{"compound": "single Co impurity atom in low-density glassy SiO2", "system": "q = 0, average of the lowest-energy sites of the cells", "method": "r²SCAN", "remark": "the glass is a bond-switching model", "QB(Co) [e]": 0.38, "total magnetization [Bohr magnetons]": 1}